At the the learned potential PET-OMATPES, at its own relaxed structure and not DFT's level, rhombohedral AgSr₂FeO₆ (R3̄) shows a volume in a learned potential, at its own relaxed structure of 12.24 Å³ per atom, a formation energy in a learned potential, at its own relaxed structures of -1.741 eV per atom and an energy above rivals in a learned potential, at its own relaxed structures of 92 meV per atom.

At the the learned potential PET-MAD, at its own relaxed structure and not DFT's level, TiOs4P2 (P42/mnm) shows a volume in a learned potential, at its own relaxed structure of 14.52 Å³ per atom, a formation energy in a learned potential, at its own relaxed structures of -0.225 eV per atom and an energy above rivals in a learned potential, at its own relaxed structures of 311 meV per atom.

According to the learned potential PET-OMATPES, at its own relaxed structure and not DFT's, Ba3CrTe4Cl (P31m) has a volume in a learned potential, at its own relaxed structure of 33.74 Å³ per atom, a formation energy in a learned potential, at its own relaxed structures of -1.767 eV per atom and an energy above rivals in a learned potential, at its own relaxed structures of 104 meV per atom.

According to the learned potential PET-MAD, at its own relaxed structure and not DFT's, Pt4Be3Te (R-3m) has a volume in a learned potential, at its own relaxed structure of 14.19 Å³ per atom, a formation energy in a learned potential, at its own relaxed structures of -0.560 eV per atom and an energy above rivals in a learned potential, at its own relaxed structures of 140 meV per atom.

At the the learned potential PET-MAD, at its own relaxed structure and not DFT's level, monoclinic TlCuF₃ (C2/c) shows a volume in a learned potential, at its own relaxed structure of 16.55 Å³ per atom, a formation energy in a learned potential, at its own relaxed structures of -1.741 eV per atom and an energy above rivals in a learned potential, at its own relaxed structures of 114 meV per atom.

According to the learned potential PET-MAD, at its own relaxed structure and not DFT's, tetragonal KPd₂Te₂ (I4/mmm) has a volume in a learned potential, at its own relaxed structure of 26.32 Å³ per atom, a formation energy in a learned potential, at its own relaxed structures of -0.613 eV per atom and an energy above rivals in a learned potential, at its own relaxed structures of 74 meV per atom.

At the the learned potential PET-MAD, at its own relaxed structure and not DFT's level, trigonal LaHfTaO₆ (P312) shows a volume in a learned potential, at its own relaxed structure of 14.27 Å³ per atom, a formation energy in a learned potential, at its own relaxed structures of -3.576 eV per atom and an energy above rivals in a learned potential, at its own relaxed structures of 46 meV per atom.

At the the learned potential PET-MAD, at its own relaxed structure and not DFT's level, orthorhombic HgCdAsI (P2₁2₁2₁) shows a volume in a learned potential, at its own relaxed structure of 35.27 Å³ per atom, a formation energy in a learned potential, at its own relaxed structures of -0.354 eV per atom and an energy above rivals in a learned potential, at its own relaxed structures of -25 meV per atom.

At the the learned potential PET-OMATPES, at its own relaxed structure and not DFT's level, rhombohedral Mn₂Tl₁₅S₃ (R3̄m) shows a volume in a learned potential, at its own relaxed structure of 27.61 Å³ per atom, a formation energy in a learned potential, at its own relaxed structures of -0.259 eV per atom and an energy above rivals in a learned potential, at its own relaxed structures of 22 meV per atom.

At the the learned potential PET-MAD, at its own relaxed structure and not DFT's level, hexagonal BeZrS₂ (P6₃mc) shows a volume in a learned potential, at its own relaxed structure of 16.31 Å³ per atom, a formation energy in a learned potential, at its own relaxed structures of -1.307 eV per atom and an energy above rivals in a learned potential, at its own relaxed structures of 245 meV per atom.

At the the learned potential PET-OMATPES, at its own relaxed structure and not DFT's level, hexagonal PaCoGaH₂ (P6̄m2) shows a volume in a learned potential, at its own relaxed structure of 11.90 Å³ per atom, a formation energy in a learned potential, at its own relaxed structures of -0.277 eV per atom and an energy above rivals in a learned potential, at its own relaxed structures of 118 meV per atom.

At the the learned potential PET-MAD, at its own relaxed structure and not DFT's level, trigonal Ta₂NSe₂ (P3̄m1) shows a volume in a learned potential, at its own relaxed structure of 17.92 Å³ per atom, a formation energy in a learned potential, at its own relaxed structures of -1.023 eV per atom and an energy above rivals in a learned potential, at its own relaxed structures of 61 meV per atom.

At the the learned potential PET-MAD, at its own relaxed structure and not DFT's level, orthorhombic Sr₃Zr₂O₉ (Cmc2₁) shows a volume in a learned potential, at its own relaxed structure of 13.49 Å³ per atom, a formation energy in a learned potential, at its own relaxed structures of -2.982 eV per atom and an energy above rivals in a learned potential, at its own relaxed structures of 52 meV per atom.

At the the learned potential PET-MAD, at its own relaxed structure and not DFT's level, cubic Lu₂AuSnSb (Fd3̄m) shows a volume in a learned potential, at its own relaxed structure of 27.00 Å³ per atom, a formation energy in a learned potential, at its own relaxed structures of -0.636 eV per atom and an energy above rivals in a learned potential, at its own relaxed structures of 364 meV per atom.

According to the learned potential PET-MAD, at its own relaxed structure and not DFT's, rhombohedral Cd₃GeO₅ (R3̄) has a volume in a learned potential, at its own relaxed structure of 16.81 Å³ per atom, a formation energy in a learned potential, at its own relaxed structures of -1.330 eV per atom and an energy above rivals in a learned potential, at its own relaxed structures of 176 meV per atom.

At the the learned potential PET-OMATPES, at its own relaxed structure and not DFT's level, hexagonal Ti₂Co₃Be (P6₃/mmc) shows a volume in a learned potential, at its own relaxed structure of 11.47 Å³ per atom, a formation energy in a learned potential, at its own relaxed structures of -0.302 eV per atom and an energy above rivals in a learned potential, at its own relaxed structures of 88 meV per atom.